Calculated properties

[r²SCAN] CdTe in F-43m, #216, under equibiaxial tensile strain in the (111) plane, relaxed along the normal (remark: past the first instability in r2SCAN): length of the most stretched Cd–Te bond at 16% biaxial strain = 3.164 Å, length of the most stretched Cd–Te bond at 18% biaxial strain = 3.214 Å, length of the most stretched Cd–Te bond at 20% biaxial strain = 3.264 Å, length of the most stretched Cd–Te bond at 22% biaxial strain = 3.314 Å, length of the most stretched Cd–Te bond at 24% biaxial strain = 3.365 Å, length of the most stretched Cd–Te bond at 26% biaxial strain = 3.416 Å